Crystal	Symmetry	Case	Method	Result
orthorhombic perovskite LaInO3	-	Cl_O, site 4c at 0.46 0.25 0.61	r2SCAN with HSE06 band edges	transition level above valence band (+1/0) 4.29 eV; transition level below conduction band (+1/0) 0.01 eV
Sr5Si3	I4/mcm, no. 140	(112) surface plane, outermost layer a half-occupied layer of Sr, subsurface Sr	r2SCAN	surface energy 0.63 J/m2
MgBeSn2As4	I-4, no. 82	Al_Be	r2SCAN+rVV10 with HSE06 band edges	transition level above valence band (+1/0) 1.26 eV; transition level below conduction band (+1/0) 0.01 eV
beta-Ga2O3	-	Fe_Ga–Li_i complex	PBE0	binding energy (positive if they attract) (Fe_Ga(+1) + Li_i(+1) → Fe_Ga–Li_i(+2)) -0.30 eV; binding energy (positive if they attract) (Fe_Ga(0) + Li_i(+1) → Fe_Ga–Li_i(+1)) 0.03 eV; binding energy (positive if they attract) (Fe_Ga(-1) + Li_i(+1) → Fe_Ga–Li_i(0)) 0.71 eV